Computed values

We ran TASK on r2SCAN geometries on InGaZnO4 (R3m) with Si on 4% of the In sites (4.9×10²⁰ cm⁻³) (crystal with Ga and Zn in separate layers, periodic array of neutral dopants, at the undoped r2SCAN lattice, no spin-orbit coupling) (remark: the same calculation in HSE06 missed its lab check) and found that its Fermi level above the valence band edge is 3.317 eV, its rise of the absorption edge is 0.655 eV, its optical effective mass of the electrons is 0.372 m_e and its unscreened plasma energy is 1.35 eV. When bulk SiGe (F-43m) in which Bi substitutes for 6.25% of the Ge (N_Bi = 1.5×10²¹ cm⁻³) (chemically ordered alloy, periodic neutral impurities, r2SCAN lattice of the undoped host, spin-orbit coupling neglected) is calculated with LAK on r2SCAN geometries (remark: the same calculation in HSE06 missed its lab check; the Fermi level is uncertain; the sampled k-points may miss some valleys), the Fermi level above the valence band edge is 1.344 eV. When heavily P-doped 4H-SiC (P6_3mc) with 2.08% substitution on the Si sublattice (1.0×10²¹ cm⁻³) (periodic supercell, dopant charge state q = 0, k site next to 4 C, undoped r2SCAN cell parameters, site point group 3m, SOC not included) is calculated with r2SCAN (remark: the same calculation in HSE06 missed its lab check; another form is close in energy, and other methods may prefer it), the Fermi level above the valence band edge is 2.922 eV, the optical effective mass of the electrons is 0.442 m_e and the unscreened plasma energy is 1.77 eV. We ran TASK on r2SCAN geometries on hexagonal GaN (P63mc) in which Ge substitutes for 1.39% of the Ga (dopant concentration 6.1×10²⁰ cm⁻³) (periodically doped with neutral impurities, r2SCAN cell parameters from before doping, excluding SOC) (remark: the same calculation in HSE06 missed its lab check) and found that its Fermi level above the valence band edge is 3.875 eV, its rise of the absorption edge is 1.020 eV, its optical effective mass of the electrons is 0.363 m_e and its unscreened plasma energy is 1.52 eV.